Simulation summary

Crystal, Space group, Case, Functional, Mean nearest-neighbour (NN) spacing [Å], Slab thickness between the outermost nuclei [Å], Shortest interatomic distance d_min [Å]
Al3CuNi2(010) slab, #65, 6.1 Å film, DFT (PBEsol), 2.459, 4.360, 2.407
EuGe2, P6/mmm, "(11-20) surface, 4.4 Å film", DFT (PBE), 2.802, 2.243, 2.569